Simulation summary

At the PBEsol level, tetragonal ordered Zr₀.₅Hf₀.₅N [P4/mmm, No. 123] shows a lattice constant a of 3.200 Å, a lattice constant c of 4.530 Å, a density of 10.66 g/cm³ and a mean distance to the nearest neighbour of 2.263 Å.